gaseous Rh(iPr-amd)(CO)2, name: dicarbonyl(N,N'-diisopropylacetamidinato)rhodium; r²SCAN-D4//ωB97X-D3(BJ) (remark: not checked against measurements); vertical ionization potential: 7.24 eV; adiabatic ionization energy: 6.95 eV; electron affinity E(optimized neutral) − E(optimized anion): 0.58 eV; negative-ion vertical detachment energy: 1.49 eV
electron-induced dipolar dissociation of gaseous BFI into F⁻ and BI⁺; r²SCAN-D4//ωB97X-D3(BJ) (remark: not checked against measurements); reaction threshold energy from thermochemistry at 0 K: 11.60 eV
[Co(NH3)(OH)(H2O)4]²⁺(aq), singlet state, octahedral geometry; ωB97M-V/SMD//B3LYP-D4 with 12 explicit outer waters; net IAO charge on the outer-sphere waters: 0.53 e
the gas-phase dissociation RhH(PF3)4 → Rh(PF3)4 + H; r²SCAN-D4//ωB97X-D3(BJ) (remark: not checked against measurements); bond dissociation energy at 0 K: 3.12 eV
the reactant complex of the gas-phase reaction MoOCl4 + Si(OH)2(OSiH3)2 → MoO(OSi(OH)(OSiH3)2)Cl3 + HCl, singlet; second reactant: a molecular model of a geminal silanol; surface modeled: silica; PBE0-D3(BJ)//ωB97X-D3(BJ) (remark: not checked against measurements); relative enthalpy at 298 K (vs. separated reactants): -66.0 kJ/mol
reaction Ru(C2H5)Cp(CO)2* → Ru(CH3CH)Cp(CO)2* + H* on Ru(0001); rev-vdW-DF2 (remark: this method missed its lab check); activation energy from the adsorbed reactant: 0.29 eV; transition-state energy relative to the gas-phase reactant: -2.53 eV
low-density a-InGaZnO4 model with ρ = 5.53 g·cm⁻³, O atom (bonded to 1 In, 1 Ga and 2 Zn; 3.92 Å from the defect) at an O vacancy holding one H (charge +1; as H on metal; the missing O was bonded to 3 Ga and 1 Zn; nearest metals Ga at 2.1 Å, Zn at 2.2 Å, Ga at 2.4 Å, Ga at 2.5 Å and Ga at 3.1 Å); LAK on r²SCAN geometries (remark: such values missed their lab check; a learned potential made the glass; the structure isn't a minimum in HSE06); C_Q(¹⁷O): -1.82 MHz
cuprite (Cu2O), interstitial chlorine (Cl_i); DFT-HSE06 (remark: a lower state may be missing; may be too deep; this method missed its lab check on levels); FWHM at 300 K of the luminescence from electron capture by a centre of charge 0: 0.26 eV
amorphous MoO3 surface bearing 4.1 OH groups per square nanometer, a model of the native oxide on Mo metal, reaction [C4H9S]* + MoCl5 → Cl* + [C4H9S]MoCl4 at a full inhibitor layer of butanethiol (bound by BuSH + OH* → C4H9S* + H2O; 4.1 per nm²), cell footprint 1.46 nm²; HSE06-D3(BJ)//r²SCAN+rVV10 (remark: not checked against measurements; one patch of a glass that a learned potential made); overall reaction energy, separated reactants to separated products: -0.12 eV
amorphous InZnO_x (In/Zn = 5/1), O atom (neighbours In at 2.08 Å (which has 4 O), In at 2.12 Å (6 O), Zn at 2.24 Å (5 O), In at 2.25 Å (6 O); 2.97 Å from the defect) at an O vacancy (charge +1; the missing O was bonded to 3 In; nearest metals In at 1.8 Å, In at 2.0 Å, In at 2.2 Å, In at 3.6 Å and In at 3.6 Å); HSE06 on r²SCAN geometries (remark: not checked against measurements; a learned potential made the glass; this form is never the stable one in HSE06); contact hyperfine parameter for O-17: -23.2 MHz; smallest-magnitude principal value of the ¹⁷O hyperfine tensor: -12.3 MHz; oxygen-17 principal hyperfine parameter A of intermediate magnitude: -12.4 MHz; largest-magnitude ¹⁷O A-tensor principal component: -44.8 MHz
OH-terminated amorphous SiO2 (4.1 OH nm⁻²), reaction O-H* + HfCl4 → O-HfCl3* + HCl at a full inhibitor layer of trimethoxy(propyl)silane (bound by Si(nPr)(OMe)3 + H* → SiC5H13O2* + CH4O; 2.8 per nm²), cell footprint 1.45 nm²; rev-vdW-DF2//r²SCAN+rVV10 (remark: not checked against measurements; one patch of a glass that a learned potential made; the separated products may be too high; the slab has a lower form); overall reaction energy, separated reactants to separated products: 0.81 eV
gas-phase DI channel e⁻ + PHF → 2e⁻ + PH⁺ + F; CCSD(T)//ωB97X-D3(BJ) (remark: not checked against measurements); reaction threshold energy from thermochemistry at 0 K: 14.76 eV
ZrO2 in space group Pca2₁ (No. 29), (001) epitaxial film, -2% biaxial strain, polarization reversal of 32 formula units along the lowest path found without constraints; HSE06 on r²SCAN+rVV10 geometries (remark: not checked against measurements; the path passes a structure below both polar states); polarisation switching barrier: 31.3 meV per formula unit
the Si vacancy on Ir/Si-terminated MnP-type IrSi(010), ideal cut; RPBE (remark: the same calculation in r2SCAN missed its lab check on pure metals' adatoms; the perfect crystal would probably distort at 0 K; a lower path may exist; this ideal face wouldn't be stable in equilibrium; the crystal distorts easily, so it may depend on the cell); activation energy for migration along [100]: 1.20 eV; hopping barrier across [100]: 1.26 eV
cubic diamond (C), interstitial nitrogen (N_i), global-minimum configuration found for each charge state; DFT-HSE06; lowest principal value of the elastic dipole tensor for q = +1, EF = E_VBM (positive = expansive): 8.3 eV; middle of the three eigenvalues of the elastic dipole P, charge state q = +1, Fermi level pinned at the VBM, P > 0 for expansion: 20.5 eV; highest principal component of the elastic dipole tensor, P_max (charge state +1, Fermi level at the valence band maximum, positive for expansion of the host): 56.0 eV
reaction Mo(PhEt)2* + O* → Mo(cyclo[C(CHCH3)CHCHCHCHCH])(PhEt)* + OH* on Mo(110) precovered with 9.1 O per nm², 1.75 nm² cell, PhEt: ethylbenzene; rev-vdW-DF2; TS C···H distance (bond cleavage): 1.35 angstrom; H-O bond length in the transition state (forming bond): 1.27 angstrom; imaginary frequency of the transition state (magnitude, rigid slab): 1261 1/cm; net Bader charge of the adsorbate at the transition state: -1.08 e; E_ZPE(TS) − E_ZPE(IS): -0.25 eV
β-Si3N4 (0001) surface with NH2 and NH densities of 6.0 and 6.0 nm⁻², respectively, reaction N-AlCl2* + NH3 → N-AlCl(NH2)* + HCl (co-reactant's ligand exchange; following N-H* + AlCl3 → N-AlCl2* + HCl; the grafted Al is bonded to one N and two NH2 of the surface), cell cross-section 1.50 nm² parallel to the surface; HSE06-D3(BJ)//r²SCAN+rVV10 (remark: r2SCAN+rVV10 missed its lab check on barriers); forward barrier from an intermediate state: 0.81 eV; apparent activation energy (TS relative to the separated reactants): 0.35 eV; reverse reaction barrier measured from an intermediate: 0.86 eV; overall barrier height, largest energy difference between any state and a later, higher one, counting desorption: 1.80 eV
the gas-phase silylation CuCl + Si2H6 → Cu(SiH3) + SiH3Cl; CCSD(T)//ωB97X-D3(BJ) (remark: not checked against measurements); enthalpy change of the reaction at 298 K: -22.8 kJ/mol
Si dangling bond with two Si and one O back bonds near the interface of Si(001) with a HfO2/SiO2 stack, at a depth of 0.5 Å in Si, measured from interface 4 between its lower (001) face and SiO2; TASK (remark: one site in one model; shallow levels aren't counted); charge state of lowest formation energy with EF at the silicon valence band edge: 0.00 e; equilibrium defect charge for the Fermi level at EC of Si: -1 e
gas-phase ion-pair formation e⁻ + ScH(OMe)2 → Sc(OMe)2⁺ + H⁻ + e⁻; ωB97M-V//ωB97X-D3(BJ) (remark: not checked against measurements); reaction threshold energy from thermochemistry at 0 K: 8.04 eV
OH-terminated amorphous HfO2 (6.7 OH nm⁻²), reaction Hf(NMe2)4 → HfC8H24N4(H)* (in which the surface's O-H bond parts, with what it took from the surface in brackets; Hf(NMe2)4 = tetrakis(dimethylamido)hafnium) at a full inhibitor layer of (dimethylamino)trimethylsilane (bound by SiMe3(NMe2) + H* → SiC3H9* + C2H7N; 2.5 per nm²), lateral cell area 1.19 nm², under 10 Pa of gas; transition-state theory on ωB97M-V//r²SCAN+rVV10 (remark: not checked against measurements; a product has no bond to the surface, and might desorb; one patch of a glass that a learned potential made; the product can fall back, so it assumes a further step that takes 1 s; with estimated vibrations); log10(net TOF / s⁻¹) at 150 °C, without competing reactions: -12.2; log10(net TOF / s⁻¹) at 250 °C, without competing reactions: -13.8; log10(net TOF / s⁻¹) at 350 °C, without competing reactions: -15.0
clean (111) surface of copper, reaction [CH3O3S]* + HfCl4 → Cl* + [CH3O3S]HfCl3* at a full inhibitor layer of methanesulfonic acid (bound by MeSO3H → CH3SO3* + ½ H2; 5.4 per nm²), lateral cell area 1.48 nm², under 10 Pa of gas; transition-state theory on optB88-vdW//r²SCAN+rVV10 (remark: not checked against measurements; the reference layer relaxed to a lower form; with estimated vibrations); log10(net TOF / s⁻¹) at 150 °C, without competing reactions: -3.4; log10(net TOF / s⁻¹) at 250 °C, without competing reactions: -2.2; log10(net TOF / s⁻¹) at 350 °C, without competing reactions: -1.7
fragmentation of an isolated ZrF(OH)2 molecule into ZrF(OH)⁻ and OH upon electron attachment; PBE0-D3(BJ)//ωB97X-D3(BJ) (remark: not checked against measurements); reaction threshold energy from thermochemistry at 0 K: 4.90 eV
a Si vacancy near the interface of SiO2 on 4H-SiC(11-20), 3.8 Å into the 4H-SiC from interface 2, at a site bonded to 4 C; TASK (remark: one site in one model; the same calculation in HSE06 missed its lab check); U_eff (q = -2): 0.62 eV; U_eff (q = -3): 0.56 eV
the gas-phase dissociation ZnMe(nPr) → ZnMe + nPr; ωB97M-V//ωB97X-D3(BJ) (remark: not checked against measurements); bond dissociation energy at 0 K: 2.92 eV
gas-phase dissociative ionization e⁻ + Hacnac → CH3NHC(CH3)CHCO + CH3⁺ + 2 e⁻, parent molecule: 4-methylamino-3-penten-2-one; r²SCAN-D4//ωB97X-D3(BJ); reaction threshold energy from thermochemistry at 0 K: 13.54 eV
gas-phase reaction HfCl3(OEt) → HfCl3(OH) + C2H4; ωB97M-V//PBE0-D3(BJ) (remark: not checked against measurements); ΔH^‡(298 K), single step: 257.7 kJ/mol; single-step barrier height in Gibbs free energy at 298 K and 1 bar: 256 kJ/mol; single-step barrier height in Gibbs free energy at 500 K and 1 bar: 255 kJ/mol; single-step barrier height in Gibbs free energy at 700 K and 1 bar: 253 kJ/mol
amorphous InGaZnO_x (In/Ga/Zn molar ratio 3/1/2), Zn atom (bonded to 4 O at 1.90 to 2.00 Å), sample 7, generated by quenching, no defect introduced; LAK on r²SCAN geometries (remark: such values missed their lab check; a learned potential made the glass); C_Q (e²qQ/h) of ⁶⁷Zn: 16.5 MHz
isolated neutral Mg–Ta atom pair, lowest-lying state found, unrestricted orbitals; scalar-relativistic MP2 (remark: unlike r2SCAN's); number of spin-up minus spin-down electrons with the atoms 0.3 Å apart: 1; number of spin-up minus spin-down electrons with the atoms 0.6 Å apart: 1; number of spin-up minus spin-down electrons with the atoms 1.4 Å apart: 5; number of spin-up minus spin-down electrons with the atoms 1.5 Å apart: 3; number of spin-up minus spin-down electrons with the atoms 1.6 Å apart: 5; number of spin-up minus spin-down electrons with the atoms 2.4 Å apart: 3
OH-terminated amorphous Ta2O5 (4.7 OH nm⁻²), reaction Ru(tmm)(CO)3 → Ru(tmm)(CO)2* + CO (Ru(tmm)(CO)3 = tricarbonyl(trimethylenemethane)ruthenium) at a full inhibitor layer of butanethiol (bound by BuSH + OH* → C4H9S* + H2O; 3.1 per nm²), less one molecule per cell,, lateral cell area 1.27 nm², under 10 Pa of gas; transition-state theory on ωB97M-V//r²SCAN+rVV10 (remark: not checked against measurements; an unconfirmed saddle; one patch of a glass that a learned potential made; the slab has a lower form; with estimated vibrations); log k (base 10, k in s⁻¹) for the surface reaction from the adsorbed state at 250 °C: -8.6
W (Im-3m), jump of one solute Fe atom into a neighboring W vacancy, 2.74 Å jump with fractional vector 0.5, 0.5, 0.5; DFT-r2SCAN (remark: not checked against measurements); migration barrier: 1.04 eV
gaseous HfCl2Br2⁺, doublet, cation of: dibromodichlorohafnium; ωB97X-D3(BJ); net Hirshfeld charge on the Hf atom: 0.77 e; net charge on each Cl atom from Hirshfeld population analysis: -0.06 e; net charge on each Br atom from Hirshfeld population analysis: 0.17 e; Hirshfeld spin population ρ_spin(Hf): -0.01; Hirshfeld spin population on each Cl atom: 0.00; Hirshfeld spin population on each Br atom: 0.50